Calculated properties

| compound | system | functional | remark | directionally averaged static relative permittivity εr | static relative permittivity along the a axis | b-axis static dielectric constant | static relative permittivity along the c axis |
|---|---|---|---|---|---|---|---|
| perovskite CaTiO3 with 1 K for Ca and 1 Nb for Ti per 8 formula units | single SQS realization, relaxed to zero stress then held at constant strain, P1 symmetry, a ≤ b ≤ c in the pseudocubic frame, monodomain state at 0 K | LDA | the same calculation in r2SCAN+rVV10 missed its lab check; the perovskite cell's tilts and polarity may come from its cation order; the cell is polar, so this may be a frozen ferroelectric's response; r2SCAN+rVV10 overestimates undoped CaTiO3's permittivity | 257 | 172 | 489 | 109 |